{"formula": "Ca2InRuO6", "sg": "P21/c", "xc": "DFT-r2SCAN", "quadrupole coupling size (In) [MHz]": 42.6, "highest NQR line (In) [MHz]": 6.96, "field gradient Vzz (Ru) [×10²¹ V/m²]": -0.99, "field gradient's asymmetry (Ru)": 0.76, "quadrupole coupling size (Ru) [MHz]": 11.1, "highest NQR line (Ru) [MHz]": 3.05}
{"formula": "Au₃GeSb", "sg": "No. 12", "xc": "DFT-r2SCAN", "quadrupole coupling size (Sb) [MHz]": 126, "highest NQR line (Sb) [MHz]": 34.0}
{"formula": "Lu₃Mg₂CrS₈", "sg": "No. 166", "xc": "DFT-r2SCAN", "quadrupole coupling size (Mg) [MHz]": 0.442, "highest NQR line (Mg) [MHz]": 0.133, "field gradient Vzz (Cr) [×10²¹ V/m²]": 0.69, "field gradient's asymmetry (Cr)": 0.00, "quadrupole coupling size (Cr) [MHz]": 2.49, "highest NQR line (Cr) [MHz]": 1.24}
{"formula": "Er₂Ni₂In", "sg": "No. 65", "xc": "DFT-r2SCAN", "quadrupole coupling size (In) [MHz]": 251, "highest NQR line (In) [MHz]": 41.6}